DFT results

Within r2SCAN meta-GGA, Re impurity at the bcc-Mo Σ11(332)[1-10] STGB (on the Mo site under the strongest compression, 1 solute/0.93 nm²) (remark: this method missed its lab check) is found to have a solute binding energy relative to a substitutional site in bulk Mo, negative if bound of -0.04 eV.